Computed values

ScCu2Zn9 (I41/amd)
functional: r²SCAN
shear modulus: 53 GPa
Young's modulus: 136 GPa

zincblende CdTe(210)
functional: r²SCAN
remark: on (210), next to Cd and Te
barrier to splitting gaseous H2 in r2SCAN: 0.508 eV
barrier to splitting adsorbed H2 in r2SCAN: 0.57 eV
transition-state energy for splitting H2 in r2SCAN: 0.51 eV
energy of H2's fragments side by side in r2SCAN: 0.03 eV

orthorhombic ScAsTe (Pnma)
functional: HSE06
calculated least direct gap: 0.58 eV
calculated band gap with spin-orbit coupling: 0.45 eV

olivine-type TbNaGeO4
functional: r2SCAN (on a learned potential's structures, which DFT didn't relax again where its forces were small, with any size correction from that potential's own relaxations)
remark: here with no correction for the supercell's size
migration barrier for interstitial Cu along the easiest path: 0.939 eV

tetragonal Cd2PdMg2(105) (I4/mmm)
functional: r²SCAN
work function: 4.08 eV

layered perovskite VSr2O4
functional: HSEsol
net moment: 0.00 μB per atom

cubic Ti4Sr3RaO12(211) (Im-3m)
functional: band alignment in G0W0 (on r2SCAN's bands)
remark: from the mean of two faces 0.5 eV apart; about 1.7 eV less on a face of like energy
ionisation energy by G0W0: 7.10 eV
electron affinity by G0W0 at the most stable face: 3.57 eV

trigonal Hf2C (P-3m1), F in an interstitial position
functional: r²SCAN
binding energy of one added F atom: 4.16 eV
volume that one added F atom takes up: 1.4 Å³
change of the cell's net moment with one F atom added: 0.00 μB

orthorhombic Ti2HfO(100) (Cmmm)
functional: r²SCAN
surface energy: 2.01 J/m²

monoclinic Ba3K2Br8 (C2), spin-restricted
functional: r²SCAN
volume: 36.6 Å³ per atom

tetragonal CdSiP2 (P-4m2)
functional: r2SCAN+rVV10
energy of formation: -0.17 eV per atom
expt.: CdSiP2 (I-42d): formation enthalpy -108.8 kJ/mol

orthorhombic AlCo2Gd2 (Immm)
functional: r²SCAN
shear modulus: 31 GPa
Young's modulus: 82 GPa